Computed values

tetragonal polymorph of HfO₂ (P42/nmc) with 3.12% of its cation sites taken by Ba and 3.12% by Mo, stress-free, Hf₃₀BaMoO₆₄ SQS supercell, one configuration; r2SCAN (remark: the same calculation in r2SCAN+rVV10 missed its lab check; the tetragonal cell is distorted, and is tetragonal only on average; linear only in small fields; functionals disagree widely); mean strain-clamped static permittivity, electronic plus ionic 54.3; lowest principal static dielectric constant at constant strain 19.8; intermediate principal clamped static permittivity ε^S 66.0; maximum principal static dielectric constant, strain-clamped 77.2
periodic anatase TiO₂/ZrO₂ (001) heterostructure, alternating 2 and 1 cation layers, stress-free, SG C2/c, undistorted anatase axes (a ≤ b), single-domain, T = 0 K, clamped lattice; r2SCAN+rVV10 with PBEsol's Born charges and ε∞ (remark: this method missed its lab check); avg. static dielectric constant κ 36.2; static permittivity ε⊥ perpendicular to the layers 21.9; total (electronic + ionic) dielectric constant along a 43.3; εb(0) 43.3; static permittivity parallel to the c axis 21.9
perovskite BaTiO3 with 1 Bi for Ba and 1 Na for Ba in 8 formula units, lowest arrangement found, stress-free, space group Cm, pseudocubic axes a ≤ b ≤ c, single domain at 0 K and fixed strain; PBEsol (remark: the same calculation in r2SCAN+rVV10 missed its lab check; a very soft mode makes the permittivity uncertain along one axis; functionals give different space groups; the cell is polar, so this may be a frozen ferroelectric's response); avg. static dielectric constant κ 260; total (electronic + ionic) dielectric constant along a 378; εb(0) 378; static permittivity parallel to the c axis 22.4
monoclinic P21/c HfO₂ doped with 12.5% Ce on the cation sites, in-plane lattice fixed to the polar phase's (001) plane at -2% biaxial strain, most stable orientation of this phase, one Hf₂₈Ce₄O₆₄ special quasirandom structure; LDA (remark: not checked against measurements; the monoclinic phase is strongly distorted); mean strain-clamped static permittivity, electronic plus ionic 19.6; out-of-plane static permittivity at fixed strain, long axis along the film normal and twofold axis in plane 18.0; average high-frequency dielectric constant ε∞ 5.31; lowest principal static dielectric constant at constant strain 17.8; intermediate principal clamped static permittivity ε^S 18.3; maximum principal static dielectric constant, strain-clamped 22.7
8-formula-unit perovskite BaTiO₃ cell containing 1 La and 1 Li in place of Ba atoms, lowest-energy arrangement found, stress-free, space group P4mm, pseudocubic axes with a ≤ b ≤ c, single domain at 0 K, clamped strain; LDA (remark: the same calculation in r2SCAN+rVV10 missed its lab check; functionals disagree over twofold along one direction; the cell is polar, so this may be a frozen ferroelectric's response); avg. static dielectric constant κ 285; total (electronic + ionic) dielectric constant along a 407; εb(0) 407; static permittivity parallel to the c axis 40.5
vacancy-compensated Al-doped Hf₀.₂₅Zr₀.₇₅O₂ (monoclinic, P21/c) with 6.25% Al on cation sites and 1.56% vacancies on O sites, stress-free, Zr₂₃Hf₇Al₂O₆₃ SQS supercell, one configuration; PBEsol; mean strain-clamped static permittivity, electronic plus ionic 19.4; lowest principal static dielectric constant at constant strain 16.3; intermediate principal clamped static permittivity ε^S 19.9; maximum principal static dielectric constant, strain-clamped 21.9
monoclinic (P21/c) Hf0.5Zr0.5O2 with Sc on 3.12% of the cation sites and F on 1.56% of the anion sites, stress-free, one quasi-random Zr16Hf15ScO63F cell; PBEsol; mean strain-clamped static permittivity, electronic plus ionic 19.2; lowest principal static dielectric constant at constant strain 15.8; intermediate principal clamped static permittivity ε^S 20.0; maximum principal static dielectric constant, strain-clamped 21.8
monoclinic P21/c ZrO₂ doped with 6.25% Sn on the cation sites, in-plane lattice fixed to the polar phase's (001) plane at 0% biaxial strain, most stable orientation of this phase, one Zr₃₀Sn₂O₆₄ special quasirandom structure; r2SCAN (remark: not checked against measurements); mean strain-clamped static permittivity, electronic plus ionic 20.1; out-of-plane static permittivity at fixed strain, long axis along the film normal and twofold axis in plane 16.7; average high-frequency dielectric constant ε∞ 4.87; lowest principal static dielectric constant at constant strain 16.4; intermediate principal clamped static permittivity ε^S 21.8; maximum principal static dielectric constant, strain-clamped 22.2
tetragonal (P42/nmc) ZrO2 with Pr on 18.8% of the cation sites and compensating vacancies on 4.69% of the O sites, stress-free, one quasi-random Zr26Pr6O61 cell; PBEsol (remark: the same calculation in r2SCAN+rVV10 missed its lab check; the tetragonal cell is distorted, and is tetragonal only on average; nearer to cubic than to tetragonal); mean strain-clamped static permittivity, electronic plus ionic 33.7; lowest principal static dielectric constant at constant strain 30.1; intermediate principal clamped static permittivity ε^S 32.9; maximum principal static dielectric constant, strain-clamped 37.9
monoclinic P21/c Hf₀.₅Zr₀.₅O₂ co-doped with Ge (6.25%) and Ce (6.25%) on the cation sublattice, stress-free, Hf₁₄Zr₁₄Ge₂Ce₂O₆₄ SQS supercell, one configuration; LDA; mean strain-clamped static permittivity, electronic plus ionic 19.5; lowest principal static dielectric constant at constant strain 16.7; intermediate principal clamped static permittivity ε^S 19.7; maximum principal static dielectric constant, strain-clamped 22.2
8-formula-unit perovskite SrZrO₃ cell containing 1 La and 1 Li in place of Sr atoms, lowest-energy configuration found, zero stress, space group Pm, pseudocubic axes a ≤ b ≤ c, single-domain response at 0 K and constant strain; r2SCAN+rVV10 with PBEsol's Born charges and ε∞ (remark: this method missed its lab check; the cell is polar, so this may be a frozen ferroelectric's response); avg. static dielectric constant κ 32.8; total (electronic + ionic) dielectric constant along a 36.7; εb(0) 31.4; static permittivity parallel to the c axis 30.2
polar Pca2₁ phase of HfO₂ with 6.25 cat.% Sr and 6.25 cat.% W, stress-free, Hf₂₈Sr₂W₂O₆₄ SQS supercell, one configuration; LDA; mean strain-clamped static permittivity, electronic plus ionic 23.2; low-frequency dielectric constant along [100], the long axis, at constant strain 20.6; ε22^S (static) 26.0; ε33^S (static, polar axis c) 23.1
tetragonal polymorph of ZrO₂ (P42/nmc) with 3.12% of its cation sites taken by Si and 3.12% by Ce, stress-free, Zr₃₀SiCeO₆₄ SQS supercell, one configuration; LDA (remark: the same calculation in r2SCAN+rVV10 missed its lab check); mean strain-clamped static permittivity, electronic plus ionic 33.0; lowest principal static dielectric constant at constant strain 27.4; intermediate principal clamped static permittivity ε^S 35.8; maximum principal static dielectric constant, strain-clamped 35.9
monoclinic P21/c HfO₂ co-doped with La (12.5%) and Mo (6.25%) on the cation sublattice, stress-free, Hf₂₆La₄Mo₂O₆₄ SQS supercell, one configuration; r2SCAN (remark: the monoclinic phase is strongly distorted); mean strain-clamped static permittivity, electronic plus ionic 26.2; lowest principal static dielectric constant at constant strain 18.4; intermediate principal clamped static permittivity ε^S 28.6; maximum principal static dielectric constant, strain-clamped 31.6
polar orthorhombic (Pca21) Hf₀.₅Zr₀.₅O₂ with Ho on 18.8% of the cation sites and compensating vacancies on 4.69% of the O sites, stress-free, Hf₁₃Zr₁₃Ho₆O₆₁ SQS supercell, one configuration; PBEsol (remark: the polar phase is strongly distorted; a more distorted form of the stress-free polar phase is lower); mean strain-clamped static permittivity, electronic plus ionic 28.2; low-frequency dielectric constant along [100], the long axis, at constant strain 24.2; ε22^S (static) 26.9; ε33^S (static, polar axis c) 33.6
polar Pca2₁ phase of Hf₀.₅Zr₀.₅O₂ with 6.25 cat.% Mg and 12.5 cat.% Ta, stress-free, Hf₁₃Zr₁₃Ta₄Mg₂O₆₄ SQS supercell, one configuration; r2SCAN; mean strain-clamped static permittivity, electronic plus ionic 24.7; low-frequency dielectric constant along [100], the long axis, at constant strain 21.3; ε22^S (static) 26.8; ε33^S (static, polar axis c) 25.9
BaTiO₃ (perovskite, 8 f.u. cell, 1 Pb in place of Ba), unstressed R3m cell, pseudocubic setting a ≤ b ≤ c, monodomain, constant strain, 0 K; r2SCAN+rVV10 with PBEsol's Born charges and ε∞ (remark: this method missed its lab check; the cell is polar, so this may be a frozen ferroelectric's response); avg. static dielectric constant κ 64.5; total (electronic + ionic) dielectric constant along a 64.5; εb(0) 64.5; static permittivity parallel to the c axis 64.5
Y/Cl co-substituted tetragonal ZrO₂ of space group P42/nmc, with Y on 6.25% of cation sites and Cl on 3.12% of anion sites, stress-free, Zr₃₀Y₂O₆₂Cl₂ SQS supercell, one configuration; r2SCAN+rVV10 (remark: this method missed its lab check; the tetragonal cell is distorted, and is tetragonal only on average; linear only in small fields); mean strain-clamped static permittivity, electronic plus ionic 61.6; lowest principal static dielectric constant at constant strain 19.4; intermediate principal clamped static permittivity ε^S 69.8; maximum principal static dielectric constant, strain-clamped 95.6
polar orthorhombic (Pca21) ZrO₂ with Ca on 6.25% of the cation sites and compensating vacancies on 3.12% of the O sites, (001)-oriented film at +2% biaxial strain, single Zr₃₀Ca₂O₆₂ special quasirandom structure; r2SCAN+rVV10 (remark: not checked against measurements; the polar phase is strongly distorted; linear only in small fields); mean strain-clamped static permittivity, electronic plus ionic 51.2; ε⊥ (static, normal to the film plane, fixed strain) 84.0; low-frequency dielectric constant along [100], the long axis, at constant strain 24.3; ε22^S (static) 45.3; ε33^S (static, polar axis c) 84.0
8-formula-unit perovskite BaTiO₃ cell containing 1 Ga and 1 Ta in place of Ti atoms, lowest-energy config. found, zero-stress cell, s.g. Cm, pc axes a ≤ b ≤ c, monodomain, const. strain, 0 K; r2SCAN+rVV10 with PBEsol's Born charges and ε∞ (remark: this method missed its lab check; the cell is polar, so this may be a frozen ferroelectric's response); avg. static dielectric constant κ 55.4; total (electronic + ionic) dielectric constant along a 65.6; εb(0) 65.6; static permittivity parallel to the c axis 35.0
tetragonal polymorph of HfO₂ (P42/nmc) with 6.25% of its cation sites taken by Ca and 6.25% by W, stress-free, Hf₂₈Ca₂W₂O₆₄ SQS supercell, one configuration; PBEsol (remark: the same calculation in r2SCAN+rVV10 missed its lab check; the tetragonal cell is distorted, and is tetragonal only on average; linear only in small fields; functionals disagree widely); mean strain-clamped static permittivity, electronic plus ionic 56.7; lowest principal static dielectric constant at constant strain 23.1; intermediate principal clamped static permittivity ε^S 53.0; maximum principal static dielectric constant, strain-clamped 93.9
monoclinic P21/c ZrO₂ co-doped with Ca (3.12%) and W (3.12%) on the cation sublattice, stress-free, Zr₃₀CaWO₆₄ SQS supercell, one configuration; HSE06; mean strain-clamped static permittivity, electronic plus ionic 19.9; lowest principal static dielectric constant at constant strain 16.5; intermediate principal clamped static permittivity ε^S 20.7; maximum principal static dielectric constant, strain-clamped 22.5
tetragonal polymorph of ZrO₂ (P42/nmc) with 6.25% of its cation sites taken by Y and 3.12% by Mo, stress-free, Zr₂₉Y₂MoO₆₄ SQS supercell, one configuration; PBEsol (remark: the same calculation in r2SCAN+rVV10 missed its lab check); mean strain-clamped static permittivity, electronic plus ionic 39.6; lowest principal static dielectric constant at constant strain 25.1; intermediate principal clamped static permittivity ε^S 42.0; maximum principal static dielectric constant, strain-clamped 51.7
polar orthorhombic (Pca21) HfO₂ with La on 12.5% of the cation sites and compensating vacancies on 3.12% of the O sites, (001)-oriented film at +2% biaxial strain, single Hf₂₈La₄O₆₂ special quasirandom structure; PBEsol (remark: not checked against measurements; the polar phase is strongly distorted); mean strain-clamped static permittivity, electronic plus ionic 28.1; ε⊥ (static, normal to the film plane, fixed strain) 30.5; average high-frequency dielectric constant ε∞ 5.03; low-frequency dielectric constant along [100], the long axis, at constant strain 23.3; ε22^S (static) 30.4; ε33^S (static, polar axis c) 30.5